Computed values

crystal  system  method  remark  CBM depth below vacuum [eV]
SnS2  sheet, two layers, parallel, S over a deeper S  DFT-LDA  -  5.42
SeTeW  nanosheet, bilayer, one layer rotated by 180°, Se at the hollow site  rev-vdW-DF2  doubtful  3.43
PtS$_2$ (platinum disulfide)  nanosheet, bilayer, 180° twist, S on top of S  MS2  -  4.62
GeC (germanium carbide)  nanosheet, two monolayers stacked with a 180° twist, carbon above germanium  GGA-PBEsol  -  2.68
MoSe$_2$ (molybdenum diselenide)  nanosheet, bilayer, one layer rotated by 180°, Se at the hollow site  PBE+D3(BJ)  -  3.89
BN (boron nitride)  nanosheet, bilayer, parallel stacking, N over B  DFT-LDA  doubtful  1.72
BiSbTe$_3$  nanosheet  PBEsol+D3(BJ)  -  4.32
BiSbSnTe$_4$  nanosheet, two stacked monolayers, same orientation, tellurium above deeper-lying tellurium  rVV10  doubtful  4.64
PtSe2  sheet  DFT-LDA  -  4.56
GaInSSe  nanosheet, bilayer, parallel stacking, Se over Ga  PBE+D3(BJ)  doubtful  4.69
BiS$_4$SbSn  nanosheet  r²SCAN  doubtful  5.07
MgI$_2$ (magnesium iodide)  nanosheet, bilayer, parallel stacking, I over Mg  PBE+D3(BJ)  -  2.88